Calculated properties

Compound	Space group	Case	observed	Method	Remark	Result
SrZn2Ag(110) surface	No. 123	slab thickness = 12.1 Å	-	DFT-PBEsol	-	surface energy per unit area 0.43 J m-2
Mn3Ir	-	thin film exposing the (0001) face, about 8 Å thick, with aluminum in place of the outermost manganese	-	DFT-PBE	-	mean nearest-neighbour distance 2.484 angstrom; distance between the outermost atomic planes 6.498 angstrom; shortest interatomic distance between a substituted site and the remainder of the film 2.589 angstrom
RuFeCl6	No. 146	-	-	rev-vdW-DF2	-	ΔH_f -0.77 eV atom⁻¹
ordered Si1.5Ge0.5C(100) surface	No. 119	slab thickness = 9.8 Å	-	DFT-PBE	doubtful: the k-mesh, or the interpolation on it, may be too coarse	workfunction 4.58 eV
In3As2Sb	No. 119	-	-	DFT-r2SCAN	-	computed HOMO-LUMO gap 0.000 eV
Hf2SnS3Se3	-	Sb substituting for Se (site 3 of 3) in a sheet, 1 in 9	-	SCAN	doubtful	workfunction 5.56 eV
PbCaH4(100) surface	No. 31	slab thickness = 5.4 Å	-	DFT-r2SCAN	-	surface energy per unit area 0.43 J m-2
TiTa2Nb2N5	No. 139	neutral nitrogen vacancy (next to 2 Ta and 4 Ti), 50-atom supercell, referenced to the pure elements	-	DFT-PBEsol	-	defect formation energy 2.32 eV
Ba2As2Se5	No. 4	neutral barium self-interstitial, 36-atom supercell, referenced to the pure elements	-	DFT-PBEsol	doubtful: it includes the strain energy of another functional's geometry	defect formation energy -1.73 eV
Cu2AlN2I	No. 119	-	-	DFT-PBE	-	average volume per atom 13.8 Å³ per atom
β-tin silicon	-	-	-	DFT-r2SCAN	-	DOS within ~0.4 eV of E_F 0.374 states/eV per atom
alpha-quartz SiO2	P3221	(0001) surface, 7.3 Å film	SiO2 (amorphous): ionisation energy 9.4 eV	HSE06@PBE	-	IP 9.87 eV
WGeSi(110) surface	No. 107	slab thickness = 4.6 Å	-	DFT-PBE	-	DOS within ~0.2 eV of E_F 0.886 states/eV per atom
CoCuAl	No. 216	-	-	PET-OMat-S (machine-learned potential)	-	v_L (polycrystal) 4.611 km s⁻¹; v_t (polycrystal) 0.796 km s⁻¹; Debye temperature Θ_D from the average sound velocity 112.3 K
GeScSbSe4	No. 160	freestanding sheet, 1 layer thick	-	vdW-DF-cx	doubtful	workfunction 4.96 eV
In3Ga2AlN6	No. 156	neutral indium vacancy (site 1 of 3), 36-atom supercell, referenced to the pure elements	-	MACE-MPA-0 (machine-learned potential)	-	defect formation energy 5.04 eV
ordered Cd0.5Zn0.5Se0.5Te0.5(11-20) surface	No. 160	slab thickness = 8.8 Å	-	DFT-PBE	-	electron affinity χ 4.03 eV
Hf8C5	No. 166	neutral carbon vacancy (site 3 of 3), 26 atoms per supercell	-	DFT-r2SCAN	-	DOS within ~0.4 eV of E_F 0.439 states/eV per atom
MoSeTe	No. 8	freestanding sheet, 1 layer thick	-	DFT-r2SCAN	-	average electron effective mass 0.59 mₑ
HfZrBr2Cl6	P1	-	-	PBE0	-	computed E_gap 5.15 eV
LuAgSe2(001) surface	No. 19	slab thickness = 6.7 Å	-	DFT-PBEsol	-	surface energy per unit area 0.47 J m-2
CoCu2	P-3m1	(0001) surface, 6.3 Å film	-	DFT-PBE	-	computed E_gap 0.00 eV
ordered Ta0.5Nb0.5C	No. 156	-	-	DFT-PBE	-	DOS within ~0.4 eV of E_F 0.742 states/eV per atom
zinc-blende Sn0.5Ge0.5(110) surface	-	4.4 Å slab, dangling bonds saturated with H	-	RPBE	doubtful: it includes the strain energy of another functional's geometry	excess energy per unit surface area vs. the bulk and free H2 molecules 0.287 J m-2